First-principles data

| crystal | symmetry | case | functional | result |
|---|---|---|---|---|
| In2S2Se | R-3m | sheet, 1 layer | HSE06+D3 | calculated minimum direct band gap 1.688 eV; hole effective mass m<sub>h</sub>* harmonically averaged over directions 0.588 m_0 |
| Pt3Sn2 | Pnma | - | LDA | electronic DOS in a window of about ±0.4 eV centered on the Fermi energy 0.392 states/eV per atom |